Q: What does PBE give for CsHoMnSe3 (#63)?
A: The enthalpy of formation is -1.59 eV/atom.

Q: What does rSCAN give for In6AlGaS8 (#38) (remark: doubtful: it includes the strain energy of another functional's geometry)?
A: The enthalpy of formation is -0.71 eV/atom.

Q: What does PBEsol give for PbSiBi2 (#156)?
A: The enthalpy of formation is 0.35 eV/atom.

Task: estimate the MS2 result for CoPtAl2 (P4/mmm) (remark: doubtful: it includes the strain energy of another functional's geometry).
Answer: enthalpy of formation -0.79 eV/atom

Task: estimate the r2SCAN result for Sr2ZrTiO6 (#123).
Answer: enthalpy of formation -3.49 eV/atom

Task: estimate the PET-OMAD-S (machine-learned potential) result for Ti3VSi4 (#6).
Answer: enthalpy of formation -0.76 eV/atom

Task: estimate the r2SCAN result for Ru3Al2 (#187).
Answer: enthalpy of formation -0.11 eV/atom

Q: What does MACE-MPA-0 (machine-learned potential) give for PbBi2SnO6 (#146)?
A: The enthalpy of formation is -1.42 eV/atom.

Task: estimate the PBEsol result for Sr2SnTiO6 (#25).
Answer: enthalpy of formation -2.79 eV/atom

Task: estimate the SevenNet-l3i5 (machine-learned potential) result for InGa2NAs2 (#156).
Answer: enthalpy of formation 0.00 eV/atom

Q: What does PBE give for Y2Sc2InN5 (#160) (remark: doubtful: it includes the strain energy of another functional's geometry)?
A: The enthalpy of formation is -1.39 eV/atom.

Q: What does MACE-MPA-0 (machine-learned potential) give for Ba2NbSnO6 (#123)?
A: The enthalpy of formation is -2.61 eV/atom.

Q: What does PET-MAD-S 1.6 (machine-learned potential) give for Al5PAs3Sb (#8)?
A: The enthalpy of formation is -0.54 eV/atom.

Q: What does LDA give for W3SnS4Te4 (#156) (remark: doubtful: it includes the strain energy of another functional's geometry)?
A: The enthalpy of formation is -0.41 eV/atom.

Q: What does PBE give for kappa-phase Hf9Mo4Fe?
A: The enthalpy of formation is -0.14 eV/atom.

Task: estimate the PBE+U result for LaY3Mn4O12 (#111).
Answer: enthalpy of formation -2.92 eV/atom

Task: estimate the PET-OMAD-S (machine-learned potential) result for SnGe (I-4m2).
Answer: enthalpy of formation 0.11 eV/atom

Task: estimate the PET-OMat-S (machine-learned potential) result for Au2Pt (P63/mmc).
Answer: enthalpy of formation 0.10 eV/atom

Task: estimate the r2SCAN result for Na4CuO3 (Cc).
Answer: enthalpy of formation -1.28 eV/atom

Q: What does SevenNet-0 (machine-learned potential) give for Ti2VCN2 (#164)?
A: The enthalpy of formation is -1.25 eV/atom.

Task: estimate the PBE+D3 result for AgCuIn (#8) (remark: doubtful: it includes the strain energy of another functional's geometry).
Answer: enthalpy of formation -0.03 eV/atom

Q: What does PBE give for TaBiS5 (Pm)?
A: The enthalpy of formation is -0.28 eV/atom.

Q: What does MACE-MPA-0 (machine-learned potential) give for HfSn2O6 (#164)?
A: The enthalpy of formation is -2.27 eV/atom.

Q: What does revTPSS give for Pt2PdCoSi4 (#6) (remark: doubtful: it includes the strain energy of another functional's geometry)?
A: The enthalpy of formation is -0.67 eV/atom.

Q: What does MACE-MPA-0 (machine-learned potential) give for Ba2ZrTiO6 (#99) (input geometry with Cm symmetry)?
A: The enthalpy of formation is -3.30 eV/atom.

Task: estimate the PBE result for lutetium niobate (#115).
Answer: enthalpy of formation -2.91 eV/atom

Q: What does LAK give for NaLaBi (#139) (remark: doubtful: it includes the strain energy of another functional's geometry)?
A: The enthalpy of formation is -0.51 eV/atom.

Task: estimate the PBEsol result for Mg3CuZn2O6 (#8).
Answer: enthalpy of formation -1.90 eV/atom

Task: estimate the SevenNet-0+D3(BJ) (machine-learned potential) result for NaLiS2 (#156).
Answer: enthalpy of formation -1.01 eV/atom

Task: estimate the MACE-MPA-0 (machine-learned potential) result for Al4AsN3 (Cm).
Answer: enthalpy of formation -0.91 eV/atom

Q: What does PBE give for Ge2SeCTe5 (#156) (remark: doubtful: it includes the strain energy of another functional's geometry)?
A: The enthalpy of formation is 0.48 eV/atom.

Task: estimate the PBE result for GeSi3O8 (#156) (remark: doubtful: it includes the strain energy of another functional's geometry).
Answer: enthalpy of formation -2.44 eV/atom